DFT results

At the r²SCAN+rVV10 level, a surface O atom (bonded to 2 Si; 1.9 Å below the surface's top heavy atom; one of 4 alike) of α-cristobalite SiO2(101) at a surface chlorine coverage of 4.9 nm⁻² shows a d_O-Si of 1.61 angstrom. According to LAK on r²SCAN geometries, an O atom (neighbours In at 2.14 Å (which has 5 O), Zn at 2.16 Å (4 O), In at 2.23 Å (5 O), In at 2.28 Å (5 O); 2.33 Å from the defect) at interstitial H (charge 0; as H on metal; nearest metals Zn at 1.7 Å, In at 2.6 Å, In at 2.8 Å, In at 3.0 Å and Ga at 3.2 Å) in low-density a-InGaZnO4 (ρ = 4.75 g/cm³) (remark: a learned potential made the glass; the structure isn't a minimum in HSE06; this form is never the stable one in HSE06) has an isotropic ¹⁷O hyperfine constant a_iso of -33.1 MHz, a ¹⁷O HFC tensor principal value of least magnitude of -18.6 MHz, a ¹⁷O hyperfine tensor eigenvalue of second-largest magnitude of -18.9 MHz and a principal value of A(¹⁷O) with the largest magnitude of -61.9 MHz. According to transition-state theory on r²SCAN+rVV10, the reaction SiH2Cl2(g) → SiHCl2* + H* (dissociative adsorption; SiHCl2 goes to the Ge atom and H to the Si atom) at the two atoms of one dimer (bare Si and bare Ge) on clean Si(001) 2×1 (2.36 nm² slab cell) (remark: this method missed its lab check on barriers) has a log10 of the gas-surface reaction rate in s⁻¹ per free site at a reactant gas pressure of 1 Torr and 400 °C of 2.0, a log10 of the gas-surface reaction rate in s⁻¹ per free site at a reactant gas pressure of 1 Torr and 600 °C of 1.8, a log10 of the gas-surface reaction rate in s⁻¹ per free site at a reactant gas pressure of 1 Torr and 800 °C of 1.8, a log10 of the gas-surface reaction rate in s⁻¹ per free site at a reactant gas pressure of 1 Torr and 1000 °C of 1.8, a lg(k/s⁻¹), adsorbed state → TS, at 400 °C of 9.5 and a lg(k/s⁻¹), adsorbed state → TS, at 600 °C of 10.0. At the r²SCAN ΔSCF on r²SCAN+rVV10 geometries level, an N atom (bonded to N, and to Si of the surface) of intact adsorbed N2O on clean Si(100)-p(2×2) with buckled dimers (surface coverage 0.85 nm⁻²) (remark: not checked against measurements; at best metastable, as a reacted form is lower; less sure, as electrons probably drifted into a level that the hole pulls down) shows a N 1s core-level shift with respect to N bound to another N in gaseous N2O of -6.08 eV and a final-state effect on the nitrogen 1s core-level shift from nitrogen bonded to another N atom in an isolated N2O molecule of -4.25 eV. At the r²SCAN+rVV10 level, a single Ti adatom on Ru(0001), with a quarter layer of O in hcp hollows (2×2) (including any reaction with the surface) (remark: this method missed its lab check; it reacts with the surface, and a lower structure may well be missing; the slab's magnetism may be an artefact) shows an adatom binding energy Eb, free-atom reference (positive = bound) of 6.29 eV. According to LAK on r²SCAN+rVV10 geometries, Se-site-doped 2H-MoSe2 (P63/mmc) with an atomic ratio As/(Se + As) of 2.08% (6.7×10²⁰ cm⁻³) (neutral dopants periodically arranged in the layered bulk, cell fixed to the undoped r2SCAN+rVV10 one, spin-orbit interaction omitted) (remark: the same calculation in HSE06 missed its lab check) has a calculated dopant-induced band-gap change ΔEg between host-derived band edges of -0.058 eV. At the HSE level, self-trapped holes (a peroxide at charge +2) in amorphous In-Ga oxide (In:Ga = 3:1) (mean over sites at the top of the valence band) (remark: a learned potential made the glass; not checked against measurements, and a related check on crystals missed) shows a trap depth Ec − Et (2+/0) of 1.16 eV and a trap level Et − Ev (2+/0) of 1.11 eV. According to CCSD(T)//PBE0-D3(BJ), the gas-phase reaction CH3CH(CH3)NCHCH3 → CH3CHCH2 + CH3CHNH (remark: not checked against measurements) has a ΔH_rxn at 298 K of 89.0 kJ/mol.